Calculated properties

Crystal & Symmetry & Case & Functional & Remark & Result \\
\hline
Y & P63/mmc & slip by 1/3[-1-123] on (11-22) & RPBE on r2SCAN geometries & not checked against measurements & unstable stacking energy, atoms relaxed only perpendicular to the fault plane 665 mJ/m² \\
the gas-phase dissociative electron attachment e⁻ + AlCl3(thf) → AlCl2(thf) + Cl⁻ & - & thf: tetrahydrofuran & r2SCAN-D4//ωB97X-D3(BJ) & not checked against measurements & reaction threshold energy from thermochemistry at 0 K 1.71 eV \\
amorphous ternary oxide containing gallium and zinc in a mole ratio of 1 to 1 & - & O atom (bonded to 2 Ga and 1 Zn; 2.28 Å from the defect) at interstitial H (charge +1; as a hydroxyl; nearest metals Ga at 2.4 Å, Ga at 2.4 Å, Ga at 2.9 Å, Ga at 3.1 Å and Ga at 3.7 Å) & LAK on r2SCAN geometries & such values missed their lab check; a learned potential made the glass & electric quadrupole coupling constant C_Q of the O-17 nucleus 3.95 MHz \\
reaction Mo(EtCp)2* + H* → Mo(EtCp)* + EtCpH* on Mo(110) & - & EtCpH: 1-ethylcyclopentadiene & rev-vdW-DF2 & the saddle is only one stage's, and another may be higher; DFT didn't follow the whole path & stretched Mo-C bond length in the TS geometry (bond breaking) 2.87 angstrom; transition-state C–H distance for the bond being formed 1.15 angstrom; rigid-slab imaginary frequency at the first-order saddle point, given as a positive number 75 1/cm; Q$_{ads}$^TS (Bader, net) -1.05 e; change in forward activation energy on including zero-point energy 0.16 eV \\